| Formula | Space group | Case | Theory | Result |
|---|---|---|---|---|
| BN (boron nitride) | - | Si at the B position in a sheet, dopant: Si, 25% | DFT (r2SCAN) | calculated largest energy gap near the Fermi level 1.524 eV; calculated HOMO-LUMO energy gap ΔE$_{HL}$ 1.524 eV |
| orthorhombic BaSrZrTiO$_6$ | Pmmm | - | DFT (r2SCAN) | hole eff. mass (directional harmonic avg.) 1.387 m₀ |